| Crystal | System | Functional | ECN(Mg) | Mean interatomic distance from Mg to its bonded neighbors [angstrom] | ECN(Hf) | Mean interatomic distance from Hf to its bonded neighbors [angstrom] | ECN(W) | Mean interatomic distance from W to its bonded neighbors [angstrom] |
|---|---|---|---|---|---|---|---|---|
| monoclinic HfO$_2$ (P21/c) alloyed with Mg and W at 3.12% and 3.12% of the metal sites, respectively | stress-free, one quasi-random Hf30MgWO64 cell | r²SCAN+rVV10 | 6.0 | 2.133 | 6.7 | 2.123 | 6.3 | 1.972 |